r2SCAN gives Ti3RhC2 [P63/mmc, hexagonal] a rhodium electric field gradient (Vzz) of 14.7 ×10²¹ V/m², an asymmetry parameter of the electric field gradient at Rh of 0.00, a carbon electric field gradient (Vzz) of 0.31 ×10²¹ V/m² and an asymmetry parameter of the electric field gradient at C of 0.00.